DFT results

We ran HSE06 ΔSCF on r2SCAN+rVV10 geometries on a Ru atom (bonded to H and 6 C, and to 2 Si and Ge of the surface) of intact adsorbed Ru(EtCp)2 on p(2×2) asymmetric-dimer phase of clean Si0.5Ge0.5(100) (at a coverage of 0.82/nm²) (remark: its lab check passed, but had no case like this; one random arrangement of the alloy; partly dissociated, with a bond stretched by over 18%; its calibration, in a metal, may not carry over; less sure for a transition metal in a compound) and found that its Ru 3d5/2 core ionization energy (relative to the vacuum level of the surface with no adsorbate, calibrated using one experimental peak) is 285.33 eV.
We ran PBEsol ΔSCF on r2SCAN+rVV10 geometries on a surface Ru atom (bonded to H and 9 Ru, and to C and Mo of the adsorbate; 1.1 Å below the adsorbate-free surface's top heavy atom) beside intact adsorbed Mo(C6H6)2 on Ru(0001), with a quarter layer of O in hcp hollows (2×2) (coverage 0.99 per nm²) (remark: its lab check passed, but had no case like this; partly dissociated, with a bond stretched by over 18%; at best metastable, as a reacted form is lower; a bond of the surface opens) and found that its Ru 3d5/2 core-level binding energy (CLBE, Fermi-level reference, aligned to one measured peak) is 279.77 eV and its Ru 3d5/2 relative binding energy (substrate line set to zero) is -0.23 eV.